Relaxed structures from a DFT study of these cases:
- a Si vacancy with added 2 H near the interface of pseudomorphic Si0.75Ge0.25 on Si(001)
- a Si vacancy near the interface of pseudomorphic Si0.75Ge0.25 on Si(001)

They can include metastable forms and reference structures, such as a clean host or a free molecule. Learned potentials proposed many of the starting structures, and made any amorphous part.

A periodic cell (Ge30H2Si209), relaxed in r2SCAN:
241
Lattice="12.174 0 0 0 12.174 0 0 0 32.9198" pbc="T T T"
Si 7.935 0.586 0.702
Si 11.58 1.845 0.702
Si 3.053 3.021 0.718
Si 6.695 4.274 0.698
Ge 10.359 5.466 0.723
Si 1.844 6.675 0.71
Si 5.485 7.914 0.71
Ge 9.138 9.124 0.721
Ge 0.645 10.302 0.698
Si 4.287 11.554 0.72
Ge 0.04 0.018 2.099
Si 3.684 1.203 2.088
Ge 7.33 2.431 2.095
Si 10.99 3.625 2.116
Si 2.429 4.843 2.065
Si 6.127 6.098 2.062
Si 9.774 7.301 2.13
Si 1.252 8.469 2.111
Si 4.88 9.726 2.092
Si 8.505 10.964 2.104
Ge 4.273 5.481 3.445
Si 7.935 6.694 3.446
Si 1.896 0.595 3.479
Si 5.493 1.779 3.476
Si 9.187 3.012 3.489
Si 0.631 4.268 3.467
Si 11.61 7.882 3.487
Si 3.065 9.114 3.469
Si 6.698 10.333 3.469
Ge 10.349 11.545 3.517
Si 7.327 8.5 4.803
Si 2.496 10.947 4.83
Si 9.755 1.223 4.903
Ge 1.255 2.431 4.872
Ge 4.9 3.613 4.886
Ge 8.563 4.864 4.863
Si 0.04 6.069 4.87
Si 3.645 7.302 4.851
Si 11.027 9.687 4.861
Si 6.116 12.151 4.851
Si 7.919 0.61 6.231
Si 1.865 6.666 6.244
Ge 5.514 7.86 6.218
Ge 9.172 9.063 6.211
Si 4.288 11.57 6.209
Si 11.585 1.807 6.26
Si 3.069 3.042 6.304
Si 6.738 4.236 6.272
Si 10.417 5.452 6.257
Ge 0.688 10.327 6.27
Si 0.044 0.014 7.641
Si 3.676 1.184 7.604
Si 7.335 2.413 7.616
Si 11.014 3.629 7.623
Si 6.12 6.035 7.642
Si 9.767 7.239 7.628
Ge 4.917 9.748 7.629
Ge 8.57 10.947 7.632
Si 2.478 4.878 7.657
Si 1.308 8.458 7.655
Si 5.497 1.789 8.949
Si 1.871 0.601 9
Si 9.183 2.999 8.961
Si 0.651 4.253 9.01
Si 4.319 5.437 9.036
Si 7.947 6.642 8.983
Ge 11.605 7.902 9.011
Si 6.742 10.314 9.026
Si 10.417 11.573 9.012
Ge 3.132 9.054 9.125
Si 4.873 3.563 10.332
Si 8.563 4.81 10.299
Si 9.758 1.2 10.362
Si 1.279 2.433 10.365
Si 0.082 6.072 10.396
Ge 7.373 8.478 10.425
Si 11.023 9.777 10.39
Si 2.431 10.954 10.39
Ge 6.144 12.166 10.378
Ge 3.895 7.186 10.639
Si 6.75 4.119 11.599
Ge 11.601 1.799 11.745
Ge 10.346 5.521 11.729
Si 9.214 9.203 11.743
Si 7.969 0.613 11.777
Si 3.065 3.034 11.766
Si 1.868 6.664 11.82
Si 0.647 10.346 11.775
Ge 4.257 11.556 11.775
Si 5.842 7.784 12.135
H 6.349 5.315 12.378
Si 7.309 2.425 13.11
Si 9.682 7.373 13.098
Si 1.243 8.52 13.129
Si 8.535 10.972 13.149
Si 3.611 1.218 13.156
Ge 10.926 3.658 13.167
Si 2.4 4.827 13.166
Ge 4.918 9.701 13.226
Si 0.011 12.138 13.16
H 5.278 5.832 13.856
Si 7.671 6.921 14.227
Si 1.814 0.582 14.524
Ge 5.45 1.865 14.524
Si 9.039 3.122 14.509
Si 0.594 4.25 14.528
Ge 11.529 7.964 14.5
Si 10.339 11.592 14.511
Si 3.013 9.117 14.56
Si 6.722 10.446 14.58
Si 4.094 5.447 14.658
Si 8.323 5.027 15.7
Si 6.061 0.043 15.94
Ge 9.678 1.268 15.894
Ge 1.19 2.419 15.922
Ge 12.136 6.085 15.914
Si 7.269 8.571 15.863
Si 10.918 9.796 15.911
Si 2.411 10.953 15.904
Si 4.804 3.661 15.967
Si 3.579 7.322 15.956
Si 6.658 4.322 17.233
Si 10.186 5.519 17.176
Si 7.858 0.639 17.307
Si 11.509 1.851 17.306
Si 3.014 3.042 17.328
Si 1.783 6.723 17.33
Si 5.452 7.942 17.251
Si 9.092 9.152 17.252
Si 0.575 10.377 17.272
Si 4.226 11.578 17.272
Si 12.133 0.019 18.646
Si 7.273 2.494 18.621
Si 10.861 3.709 18.59
Si 6.05 6.121 18.626
Si 9.69 7.325 18.611
Si 4.84 9.754 18.631
Si 8.479 10.97 18.634
Si 3.619 1.215 18.66
Si 2.396 4.885 18.661
Si 1.169 8.557 18.656
Si 1.785 0.621 20.01
Si 5.454 1.857 19.992
Si 9.089 3.071 19.999
Si 0.535 4.293 19.973
Si 4.232 5.502 20.002
Si 7.876 6.721 19.992
Si 11.514 7.927 19.994
Si 3.012 9.152 20
Si 6.661 10.364 20
Si 10.308 11.573 19.999
Si 1.165 2.463 21.343
Si 6.065 0.026 21.354
Si 9.706 1.236 21.353
Si 4.841 3.675 21.361
Si 8.489 4.896 21.36
Si 12.137 6.108 21.359
Si 3.623 7.326 21.362
Si 7.274 8.54 21.363
Si 10.917 9.75 21.363
Si 2.405 10.972 21.368
Si 7.889 0.623 22.722
Si 11.533 1.838 22.718
Si 3.003 3.065 22.707
Si 6.669 4.277 22.724
Si 10.318 5.494 22.724
Si 1.797 6.71 22.718
Si 5.451 7.928 22.724
Si 9.099 9.143 22.73
Si 0.578 10.354 22.722
Si 4.238 11.587 22.717
Si 12.15 0.012 24.08
Si 3.624 1.239 24.074
Si 7.284 2.449 24.083
Si 10.933 3.665 24.083
Si 2.411 4.885 24.081
Si 6.066 6.102 24.086
Si 9.718 7.317 24.089
Si 1.194 8.533 24.086
Si 4.851 9.758 24.081
Si 8.501 10.972 24.088
Si 1.807 0.619 25.441
Si 5.456 1.837 25.438
Si 9.112 3.05 25.447
Si 0.59 4.269 25.445
Si 4.242 5.486 25.443
Si 7.896 6.702 25.449
Si 11.547 7.92 25.45
Si 3.027 9.142 25.441
Si 6.678 10.357 25.447
Si 10.331 11.574 25.448
Si 6.071 0.011 26.805
Si 9.729 1.226 26.812
Si 1.207 2.444 26.807
Si 4.858 3.66 26.805
Si 8.509 4.874 26.811
Si 12.162 6.093 26.811
Si 3.641 7.314 26.802
Si 7.295 8.53 26.808
Si 10.947 9.748 26.81
Si 2.424 10.968 26.804
Si 7.901 0.612 28.169
Si 11.56 1.831 28.173
Si 3.039 3.046 28.169
Si 6.685 4.259 28.171
Si 10.338 5.476 28.172
Si 1.821 6.7 28.167
Si 5.472 7.912 28.164
Si 9.124 9.135 28.172
Si 0.605 10.352 28.168
Si 4.252 11.57 28.17
Si 0.005 0.004 29.531
Si 3.653 1.223 29.536
Si 7.299 2.433 29.537
Si 10.956 3.654 29.541
Si 2.437 4.874 29.529
Si 6.079 6.086 29.529
Si 9.734 7.303 29.529
Si 1.221 8.527 29.53
Si 4.873 9.738 29.523
Si 8.521 10.962 29.533
Si 1.833 0.606 30.898
Si 5.481 1.821 30.907
Si 9.129 3.035 30.898
Si 0.62 4.26 30.895
Si 4.261 5.475 30.901
Si 7.907 6.691 30.888
Si 11.568 7.905 30.882
Si 3.058 9.122 30.89
Si 6.697 10.345 30.892
Si 10.355 11.57 30.89
Si 8.506 4.862 32.246
Si 0.028 6.092 32.25
Si 7.288 8.511 32.247
Si 10.965 9.733 32.227
Si 2.485 10.957 32.245
Si 9.754 1.214 32.268
Si 1.231 2.433 32.261
Si 4.868 3.648 32.269
Si 3.661 7.301 32.268
Si 6.102 12.165 32.267

A periodic cell (Ge30H2Si209), relaxed in r2SCAN:
241
Lattice="12.174 0 0 0 12.174 0 0 0 32.9198" pbc="T T T"
Si 7.91 0.582 0.695
Si 11.558 1.837 0.703
Si 3.031 3.016 0.72
Si 6.674 4.269 0.698
Ge 10.335 5.454 0.728
Si 1.821 6.667 0.714
Si 5.463 7.908 0.709
Ge 9.116 9.117 0.718
Ge 0.623 10.292 0.696
Si 4.265 11.548 0.716
Ge 0.006 0.004 2.097
Si 3.654 1.193 2.086
Ge 7.299 2.421 2.094
Si 10.952 3.606 2.123
Si 2.393 4.832 2.071
Si 6.093 6.089 2.062
Si 9.737 7.289 2.128
Si 1.216 8.459 2.114
Si 4.846 9.718 2.089
Si 8.465 10.956 2.094
Ge 4.237 5.471 3.447
Si 7.897 6.684 3.446
Si 1.862 0.579 3.473
Si 5.461 1.768 3.474
Si 9.146 2.99 3.501
Si 0.588 4.252 3.473
Si 11.566 7.872 3.486
Si 3.029 9.105 3.467
Si 6.66 10.324 3.464
Ge 10.299 11.537 3.505
Si 3.597 7.292 4.85
Si 7.275 8.488 4.799
Si 10.957 9.681 4.847
Si 2.454 10.933 4.83
Si 9.698 1.19 4.919
Ge 1.204 2.402 4.867
Ge 4.855 3.598 4.884
Ge 8.514 4.849 4.864
Si 12.155 6.055 4.871
Si 6.074 12.138 4.851
Si 1.805 6.654 6.232
Ge 5.464 7.848 6.219
Ge 9.109 9.051 6.214
Ge 0.612 10.331 6.236
Si 4.25 11.56 6.209
Si 7.863 0.566 6.261
Si 11.532 1.782 6.262
Si 3.016 3.017 6.29
Si 6.691 4.217 6.273
Si 10.355 5.442 6.269
Si 3.632 1.17 7.606
Si 7.291 2.391 7.618
Si 10.963 3.609 7.616
Si 2.413 4.85 7.629
Si 6.062 6.016 7.639
Si 9.676 7.229 7.638
Si 1.193 8.461 7.603
Ge 4.87 9.736 7.633
Si 12.155 12.162 7.649
Ge 8.485 10.887 7.688
Si 1.816 0.598 8.995
Si 5.457 1.774 8.954
Si 9.145 2.968 8.96
Si 0.594 4.241 8.999
Si 4.241 5.414 8.998
Si 7.863 6.615 9.016
Ge 11.516 7.895 8.998
Ge 2.992 9.107 9.027
Si 10.355 11.531 9.031
Si 6.659 10.214 9.121
Si 4.839 3.566 10.328
Si 8.516 4.774 10.295
Si 9.73 1.177 10.365
Si 1.244 2.433 10.359
Si 12.137 6.053 10.366
Si 10.909 9.724 10.422
Si 2.354 10.957 10.388
Ge 6.104 12.145 10.391
Ge 3.625 7.221 10.452
Ge 7.173 8.309 10.595
Si 6.72 4.103 11.605
Ge 11.581 1.787 11.741
Ge 10.283 5.484 11.736
Si 7.953 0.593 11.784
Si 3.037 3.05 11.751
Si 1.724 6.667 11.761
Si 9.089 9.117 11.804
Si 0.57 10.329 11.777
Ge 4.203 11.554 11.773
Si 5.28 7.61 12.125
H 6.345 5.308 12.383
Si 3.615 1.243 13.146
Si 7.348 2.428 13.114
Si 2.453 4.904 13.108
Si 1.24 8.531 13.129
Ge 10.978 3.661 13.168
Si 9.73 7.332 13.156
Ge 4.854 9.69 13.222
Si 8.527 10.953 13.162
Si 0.005 12.138 13.164
H 6.843 6.347 13.902
Si 4.327 5.784 14.236
Si 1.821 0.611 14.513
Ge 5.479 1.894 14.504
Si 9.11 3.098 14.528
Si 0.669 4.293 14.51
Ge 11.571 7.965 14.522
Si 10.35 11.57 14.52
Si 2.98 9.182 14.585
Si 6.72 10.387 14.556
Si 8.038 6.773 14.665
Si 4.935 3.899 15.718
Si 6.086 0.035 15.91
Ge 9.734 1.249 15.904
Ge 1.253 2.467 15.903
Si 8.582 4.9 15.949
Ge 0.047 6.098 15.928
Si 3.667 7.354 15.868
Si 10.955 9.797 15.929
Si 2.414 11.009 15.921
Si 7.343 8.598 15.956
Si 3.149 3.173 17.183
Si 6.701 4.331 17.232
Si 7.889 0.635 17.294
Si 11.58 1.866 17.303
Si 10.38 5.489 17.32
Si 1.891 6.737 17.29
Si 5.487 7.961 17.255
Si 9.156 9.187 17.313
Si 0.606 10.398 17.287
Si 4.261 11.607 17.262
Si 3.695 1.309 18.576
Si 7.294 2.491 18.613
Si 2.476 4.906 18.631
Si 6.102 6.137 18.624
Si 9.761 7.338 18.648
Si 1.241 8.565 18.632
Si 4.875 9.78 18.628
Si 0.008 0.043 18.654
Si 10.981 3.676 18.673
Si 8.532 11.004 18.666
Si 1.863 0.677 19.963
Si 5.492 1.868 19.992
Si 9.126 3.078 19.994
Si 0.647 4.291 20.002
Si 4.288 5.516 20
Si 7.925 6.732 19.998
Si 11.591 7.944 19.999
Si 3.059 9.172 19.999
Si 6.699 10.377 20.003
Si 10.359 11.609 20.018
Si 2.456 11.013 21.34
Si 6.094 0.035 21.356
Si 9.739 1.257 21.368
Si 1.24 2.467 21.362
Si 4.884 3.686 21.362
Si 8.528 4.901 21.359
Si 0.023 6.117 21.359
Si 3.666 7.339 21.359
Si 7.312 8.552 21.363
Si 10.971 9.769 21.361
Si 7.918 0.632 22.725
Si 11.576 1.858 22.717
Si 3.06 3.072 22.726
Si 6.708 4.285 22.726
Si 10.363 5.502 22.714
Si 1.843 6.725 22.723
Si 5.489 7.938 22.725
Si 9.143 9.154 22.721
Si 0.628 10.388 22.708
Si 4.272 11.597 22.72
Si 0.005 0.027 24.08
Si 3.66 1.242 24.087
Si 7.31 2.455 24.088
Si 10.966 3.677 24.084
Si 2.444 4.894 24.086
Si 6.094 6.108 24.087
Si 9.749 7.324 24.08
Si 1.229 8.554 24.076
Si 4.876 9.764 24.081
Si 8.528 10.977 24.085
Si 1.831 0.629 25.444
Si 5.485 1.841 25.449
Si 9.139 3.057 25.445
Si 0.617 4.28 25.447
Si 4.269 5.494 25.448
Si 7.924 6.708 25.445
Si 11.575 7.933 25.439
Si 3.051 9.15 25.443
Si 6.702 10.362 25.446
Si 10.355 11.582 25.445
Si 6.088 0.01 26.809
Si 9.743 1.23 26.811
Si 1.22 2.451 26.809
Si 4.872 3.663 26.809
Si 8.523 4.877 26.808
Si 0.003 6.104 26.807
Si 3.654 7.319 26.804
Si 7.309 8.531 26.805
Si 10.96 9.752 26.806
Si 2.437 10.972 26.806
Si 7.913 0.613 28.17
Si 11.569 1.835 28.173
Si 3.048 3.05 28.171
Si 6.697 4.262 28.171
Si 10.35 5.481 28.168
Si 1.831 6.704 28.168
Si 5.482 7.915 28.163
Si 9.134 9.137 28.169
Si 0.613 10.354 28.168
Si 4.261 11.572 28.171
Si 0.003 0.003 29.53
Si 3.65 1.222 29.536
Si 7.298 2.433 29.536
Si 10.955 3.655 29.539
Si 2.434 4.875 29.531
Si 6.077 6.085 29.53
Si 9.732 7.302 29.527
Si 1.218 8.525 29.532
Si 4.87 9.736 29.524
Si 8.521 10.96 29.533
Si 1.826 0.604 30.898
Si 5.473 1.822 30.905
Si 9.124 3.034 30.897
Si 0.614 4.258 30.896
Si 4.254 5.474 30.902
Si 7.902 6.689 30.887
Si 11.561 7.9 30.883
Si 3.052 9.12 30.891
Si 6.691 10.343 30.89
Si 10.35 11.567 30.89
Si 8.489 4.856 32.245
Si 7.27 8.505 32.245
Si 10.947 9.725 32.226
Si 2.466 10.951 32.244
Si 9.738 1.208 32.266
Si 1.213 2.428 32.262
Si 4.85 3.644 32.27
Si 0.009 6.084 32.254
Si 3.642 7.294 32.27
Si 6.083 12.161 32.262

A periodic cell (Ge30H2Si209), relaxed in r2SCAN:
241
Lattice="12.174 0 0 0 12.174 0 0 0 32.9198" pbc="T T T"
Si 7.918 0.613 0.689
Si 11.569 1.867 0.698
Si 3.043 3.047 0.714
Si 6.686 4.301 0.693
Ge 10.351 5.49 0.719
Si 1.837 6.702 0.719
Si 5.475 7.94 0.713
Ge 9.126 9.148 0.721
Ge 0.633 10.323 0.699
Si 4.273 11.579 0.72
Ge 0.021 0.043 2.096
Si 3.668 1.234 2.085
Ge 7.32 2.46 2.084
Si 10.981 3.651 2.11
Si 2.419 4.867 2.068
Si 6.117 6.125 2.061
Si 9.763 7.325 2.127
Si 1.244 8.503 2.121
Si 4.867 9.757 2.096
Si 8.478 10.997 2.092
Ge 4.261 5.518 3.446
Si 7.922 6.731 3.445
Si 1.874 0.634 3.474
Si 5.481 1.821 3.464
Si 9.173 3.055 3.477
Si 0.617 4.294 3.468
Si 11.594 7.914 3.485
Si 3.054 9.166 3.484
Si 6.679 10.377 3.471
Ge 10.309 11.593 3.5
Si 6.101 0.034 4.849
Si 3.628 7.343 4.849
Si 7.308 8.54 4.799
Si 10.98 9.737 4.828
Si 2.487 11.015 4.846
Si 9.733 1.278 4.896
Ge 1.229 2.458 4.88
Ge 4.889 3.65 4.882
Ge 8.547 4.901 4.86
Si 0.025 6.097 4.867
Si 7.9 0.686 6.227
Si 1.846 6.703 6.238
Ge 5.494 7.912 6.214
Ge 9.149 9.106 6.21
Ge 0.624 10.403 6.216
Si 4.284 11.672 6.231
Si 11.548 1.853 6.276
Si 3.056 3.074 6.293
Si 6.723 4.282 6.273
Si 10.399 5.487 6.257
Si 0.018 0.059 7.648
Si 7.32 2.48 7.646
Si 10.98 3.678 7.648
Si 2.47 4.896 7.638
Si 6.099 6.083 7.636
Si 9.736 7.27 7.624
Si 1.207 8.532 7.565
Ge 4.894 9.822 7.598
Ge 8.562 11.023 7.599
Si 3.701 1.293 7.674
Si 1.853 0.666 8.996
Si 9.15 3.058 9.012
Si 0.65 4.282 8.997
Si 4.299 5.473 9.022
Si 7.923 6.671 8.985
Ge 11.572 7.934 9
Ge 2.992 9.193 8.971
Si 6.731 10.42 8.974
Si 10.392 11.6 9.026
Si 5.52 1.965 9.071
Ge 7.339 8.572 10.326
Ge 6.13 0.07 10.386
Si 9.753 1.235 10.379
Si 1.292 2.484 10.372
Si 8.518 4.873 10.383
Si 0.076 6.094 10.367
Ge 3.636 7.324 10.361
Si 10.96 9.776 10.408
Si 2.382 11.016 10.37
Si 4.98 3.796 10.545
Ge 10.389 5.511 11.706
Si 5.47 8.02 11.665
Si 7.967 0.642 11.794
Ge 11.621 1.81 11.751
Si 3.088 3.095 11.781
Si 1.836 6.694 11.791
Si 9.144 9.16 11.769
Si 0.614 10.353 11.763
Ge 4.219 11.614 11.759
Si 6.859 4.434 11.974
H 5.885 6.837 12.444
Si 9.691 7.302 13.102
Si 1.225 8.526 13.115
Si 8.526 10.964 13.148
Si 3.612 1.261 13.156
Si 7.343 2.468 13.152
Ge 10.948 3.654 13.179
Si 2.419 4.872 13.162
Ge 4.853 9.743 13.171
Si 0.013 12.134 13.163
H 5.328 5.847 13.895
Si 7.866 6.466 14.303
Si 1.828 0.566 14.518
Ge 5.485 1.811 14.529
Si 0.628 4.242 14.529
Ge 11.539 7.917 14.498
Si 3.003 9.089 14.546
Si 6.727 10.308 14.53
Si 10.355 11.526 14.51
Si 9.119 3.01 14.564
Si 4.133 5.43 14.662
Si 7.255 8.349 15.738
Ge 9.73 1.166 15.924
Ge 1.218 2.399 15.921
Si 8.497 4.841 15.874
Ge 12.163 6.051 15.928
Si 10.919 9.73 15.907
Si 2.414 10.923 15.896
Si 6.08 12.11 15.911
Si 4.843 3.622 15.965
Si 3.583 7.293 15.956
Si 5.473 7.875 17.23
Si 9.065 9.037 17.186
Si 7.869 0.556 17.295
Si 11.553 1.797 17.321
Si 3.05 3.007 17.328
Si 6.689 4.243 17.271
Si 10.299 5.437 17.281
Si 1.804 6.688 17.338
Si 0.582 10.328 17.266
Si 4.241 11.525 17.263
Si 7.287 2.408 18.635
Si 6.071 6.066 18.628
Si 9.707 7.277 18.62
Si 4.865 9.698 18.614
Si 8.482 10.874 18.599
Si 3.643 1.167 18.655
Si 10.929 3.627 18.652
Si 2.421 4.844 18.666
Si 1.184 8.518 18.659
Si 12.161 12.137 18.653
Si 1.813 0.572 20.013
Si 5.468 1.799 20.005
Si 9.106 3.011 20.007
Si 0.586 4.239 20.01
Si 4.254 5.458 20.007
Si 7.891 6.675 19.996
Si 11.529 7.894 19.999
Si 3.036 9.107 19.993
Si 6.675 10.311 19.995
Si 10.313 11.51 19.975
Si 9.717 1.173 21.347
Si 1.201 2.409 21.363
Si 4.859 3.629 21.364
Si 8.503 4.848 21.359
Si 12.152 6.07 21.361
Si 3.639 7.285 21.363
Si 7.286 8.496 21.366
Si 10.931 9.714 21.366
Si 2.431 10.926 21.368
Si 6.08 12.145 21.359
Si 7.901 0.582 22.724
Si 11.545 1.795 22.713
Si 3.029 3.027 22.722
Si 6.683 4.242 22.726
Si 10.329 5.459 22.722
Si 1.809 6.681 22.721
Si 5.463 7.895 22.728
Si 9.11 9.11 22.73
Si 0.594 10.324 22.72
Si 4.254 11.547 22.725
Si 3.644 1.203 24.083
Si 7.296 2.415 24.083
Si 10.942 3.629 24.077
Si 2.422 4.855 24.081
Si 6.075 6.07 24.087
Si 9.727 7.285 24.087
Si 1.205 8.505 24.087
Si 4.862 9.724 24.088
Si 8.511 10.939 24.093
Si 12.164 12.154 24.082
Si 1.816 0.599 25.443
Si 5.469 1.814 25.445
Si 9.121 3.028 25.446
Si 0.595 4.247 25.441
Si 4.248 5.466 25.445
Si 7.902 6.682 25.449
Si 11.553 7.9 25.448
Si 3.033 9.122 25.445
Si 10.34 11.553 25.45
Si 6.685 10.336 25.453
Si 9.735 1.209 26.812
Si 1.212 2.429 26.806
Si 4.863 3.643 26.805
Si 8.514 4.856 26.809
Si 12.165 6.076 26.808
Si 3.645 7.297 26.804
Si 7.301 8.511 26.811
Si 10.952 9.73 26.811
Si 2.429 10.951 26.806
Si 6.079 12.166 26.81
Si 7.905 0.605 28.171
Si 11.563 1.827 28.173
Si 3.039 3.042 28.168
Si 6.687 4.254 28.171
Si 10.339 5.47 28.17
Si 1.82 6.694 28.166
Si 5.472 7.906 28.165
Si 9.126 9.128 28.173
Si 0.606 10.346 28.168
Si 4.253 11.564 28.172
Si 0.005 0.001 29.53
Si 3.65 1.221 29.534
Si 7.299 2.431 29.535
Si 10.957 3.654 29.541
Si 2.436 4.873 29.529
Si 6.079 6.084 29.53
Si 9.734 7.3 29.529
Si 1.221 8.524 29.53
Si 4.871 9.735 29.525
Si 8.521 10.959 29.534
Si 1.827 0.615 30.897
Si 5.473 1.832 30.903
Si 9.125 3.045 30.895
Si 0.617 4.272 30.896
Si 4.256 5.486 30.901
Si 7.903 6.702 30.887
Si 11.564 7.914 30.882
Si 3.053 9.13 30.892
Si 6.691 10.354 30.891
Si 10.352 11.578 30.889
Si 8.502 4.875 32.242
Si 7.281 8.524 32.248
Si 10.958 9.744 32.227
Si 2.476 10.968 32.245
Si 6.089 0.005 32.261
Si 9.747 1.226 32.263
Si 1.224 2.446 32.259
Si 4.862 3.662 32.266
Si 0.026 6.109 32.252
Si 3.655 7.313 32.272
